| Crystal | Symmetry | Functional | Remark | Excess enthalpy over a mechanical mixture of I4mm Hf₂Ti₂BiSb and I4mm Hf₂Ti₂AsSb [meV/atom] |
|---|---|---|---|---|
| orthorhombic Hf₄Ti₄BiAsSb₂ | Amm2 | DFT (PBEsol) | doubtful: the cell and its end members may not have kept one structure | 27.30 |